Crystal & Space group & Method & Result & expt. \\
\hline
Mg7Sc3 & C2/m, No. 12 & r2SCAN meta-GGA & hyperbolic bandwidth 0.00 eV; average imaginary part of the interband relative permittivity (800–2500 nm) 38 & - \\
CdO3S & P21/c, No. 14 & r2SCAN meta-GGA & convex hull distance ΔE_hull 106 meV per atom; atomisation energy per atom 3.86 eV/atom; ρ 4.61 g/cm³ & - \\
GeMn2Se4 & I-42m, No. 121 & r2SCAN+rVV10 & B/G ratio 2.43; longitudinal sound velocity 3.32 km s⁻¹; shear-wave speed cs 1.71 km s⁻¹; average elastic wave velocity vm 1.92 km s⁻¹; Debye characteristic temperature 193 K; amorphous limit of the lattice thermal conductivity 0.43 W/mK & - \\
Cs2O6PtTl2 & C2/m, No. 12 & r2SCAN meta-GGA & electron occupation of the 5p subshell per cesium atom 5.9; occupied Cs 5p band center relative to the valence band maximum -8.13 eV; electron occupation of the 6s subshell per thallium atom 0.9; occupied Tl 6s band center relative to the valence band maximum -5.11 eV; electron occupation of the 6p subshell per thallium atom 0.7; occupied Tl 6p band center relative to the valence band maximum -3.37 eV & - \\
V4Ir5Al & P4/mmm & r2SCAN meta-GGA & mean Bader atomic volume of vanadium 9.1 Å^3; mean Bader atomic volume of iridium 19.3 Å^3; mean Bader atomic volume of aluminum 4.2 Å^3 & - \\
GaRh6Ti & P4/mmm, No. 123 & r2SCAN meta-GGA & shear modulus of elasticity 109 GPa; Young's modulus 284 GPa; ν 0.31; ρ 11 g/cm³; bulk modulus B 246 GPa; AU 1.1 & - \\
AuCuInLa & F-43m, No. 216 & r2SCAN meta-GGA & unscreened plasma frequency 4.55 eV; rms band velocity at the Fermi level 6.77 ×10⁵ m/s; ρ·λ 16.7 ×10⁻¹⁶ Ω m² & - \\
OPb & Pnma, No. 62 & r2SCAN+rVV10 & K0 27 GPa & OPb (massicot, Pbcm): bulk modulus = 22.7 GPa (single crystal, isothermal, single-crystal XRD compression) \\
LiMgPtSb & F-43m, No. 216 & HSE06 hybrid DFT & calculated band gap 0.00 eV & - \\
HPS3Tl & C2/m, No. 12 & r2SCAN meta-GGA & mean Bader atomic volume of thallium 31.6 Å^3; mean Bader atomic volume of phosphorus 10.8 Å^3; mean Bader atomic volume of hydrogen 3.8 Å^3; mean Bader atomic volume of sulfur 29.3 Å^3 & - \\
Ga2In9Sn & P4/mmm, No. 123 & r2SCAN meta-GGA & unscreened plasma energy of the conduction electrons 9.02 eV; minimum Drude plasma frequency over polarization directions 8.71 eV; lowest bulk plasmon energy 11.56 eV; plasmonic figure of merit −ε′/ε″ at 633 nm 2.3; solar-weighted absorptance of an optically thick sample 10 %; light transmittance τv of a 10 nm layer 13 % & - \\
Hf2Ir3Pt3 & Pmmm, No. 47 & r2SCAN meta-GGA & DOS(EF) 0.50 per eV per atom & - \\
C13H12N4O7 & P-1, No. 2 & r2SCAN+rVV10 & me* (DOS) 6.6 m₀; NC (300 K) 4.3e+20 cm⁻³; energy difference between the first and second conduction bands 0.00 eV; hole effective mass 27 m₀; hole density-of-states effective mass 9.5 m₀; Nv at 300 K 7.4e+20 cm⁻³ & - \\
Co3MgSc4 & P4/mmm, No. 123 & r2SCAN meta-GGA & volume-normalized absorption cross section of a small nanosphere in water (400–700 nm) 14 μm²/μm³; volume-normalized absorption cross section of a small nanosphere in water (700–1350 nm) 6.7 μm²/μm³ & - \\
RbKSb2S4 & C2 & r2SCAN+rVV10 & electron occupation of the 5p subshell per antimony atom 2.5; electron occupation of the 3p subshell per sulfur atom 4.8; occupied S 3p band center relative to the valence band maximum -2.11 eV & - \\
Mg17PdZn11 & Cm, No. 8 & r2SCAN meta-GGA & DOS(EF) 0.30 per eV per atom & - \\